Computed values

## Al3MgPt4Sr2 (space group No. 115)
r2SCAN results
G-modulus: 23.5 GPa
Young's modulus (Y): 65.3 GPa
Poisson's ratio ν: 0.39
calculated density: 8.75 g/cc
inverse volume compressibility: 96.3 GPa
universal elastic anisotropy (AU): 2.4

## AsCuTe (space group No. 62)
r2SCAN results
G-modulus: 23.1 GPa
Young's modulus (Y): 61.5 GPa
Poisson's ratio ν: 0.33
calculated density: 5.96 g/cc
inverse volume compressibility: 60.1 GPa
universal elastic anisotropy (AU): 0.91

## CaPt5 (space group No. 191)
r2SCAN results
G-modulus: 78.3 GPa
Young's modulus (Y): 206 GPa
Poisson's ratio ν: 0.32
calculated density: 15.5 g/cc
inverse volume compressibility: 183 GPa
universal elastic anisotropy (AU): 0.19

## Zn (space group No. 194)
r2SCAN results
G-modulus: 39.8 GPa
Young's modulus (Y): 100 GPa
Poisson's ratio ν: 0.26
calculated density: 7.40 g/cc
inverse volume compressibility: 49.6 GPa
universal elastic anisotropy (AU): 3.7
measured: Zn (hcp, P63/mmc): shear modulus 36 GPa (polycrystal), Young's modulus 105 GPa, Poisson's ratio 0.249 (polycrystal, 293 K), density 7.12 g/cm³ (293 K), bulk modulus 72 GPa